First-principles data

Within r2SCAN meta-GGA, the (100) surface of Ce2Sb (I4/mmm) is found to have a surface energy of 0.98 J/m².
W₅N₆ (P6₃/mcm) (temperature: 300, grain: 20) was studied in Boltzmann equation in r2SCAN, where its mean width of the phonons, as a share of their frequency, at 300 K by the Boltzmann equation in r2SCAN equals 0.79 % and its share of the lattice thermal conductivity that is tunnelling between modes at 300 K by the Boltzmann equation in r2SCAN equals 3.32 %.
Within DFT (PBEsol), the (212) facet of NaIn₂Ga (P4/mmm) is found to have a surface energy of 0.41 J/m².
Within r2SCAN meta-GGA, RhZn7 (Fm-3m) is found to have a shear modulus of 45 GPa and a Young's modulus of 121 GPa.